With r2SCAN, we obtain for orthorhombic Hf3Cu4Si4 in #71 a width of the hyperbolic range of photon energy of 0.00 eV, a chroma C* of 3, a lightness L* of 75.7, a redness a* of -1, a yellowness b* of -3 and a least plasma energy over polarisations of 3.29 eV.

With r²SCAN+rVV10, we obtain for tetragonal Rh3P2 in #115 a ratio of the second-greatest to the greatest of the three principal plasma energies of 0.86, a share of sunlight that a flat surface absorbs of 49 %, a transmittance of daylight through a film 10 nm thick of 21 %, a plasmonic quality −ε1/ε2 at 633 nm of 0.00, a reflectance at 633 nm of 48 % and a contrast of the reflectance between polarisations at 633 nm of 6 points.